monoclinic Ca2TeO5 [C2/c, monoclinic] was studied in DFT-r2SCAN, where its theoretical density equals 4.50 g cm⁻³, its E_hull (compound itself excluded from the hull) equals 8 meV per atom and its cohesive energy equals 4.95 eV atom⁻¹.
Ni4V6O15 [C2/c] was studied in DFT-r2SCAN, where its theoretical density equals 5.36 g cm⁻³, its E_hull (compound itself excluded from the hull) equals 21 meV per atom and its cohesive energy equals 5.75 eV atom⁻¹.
Ni(N2H5)2(SO4)2 [P-1] was studied in r2SCAN+rVV10, where its theoretical density equals 2.55 g cm⁻³, its E_hull (compound itself excluded from the hull) equals 90 meV per atom and its cohesive energy equals 3.93 eV atom⁻¹.
Within DFT-HSE06, monoclinic ordered HgGeAs1.5P0.5 [C2, monoclinic] is found to have a theoretical density of 6.76 g cm⁻³ and an E_hull (compound itself excluded from the hull) of 21 meV per atom.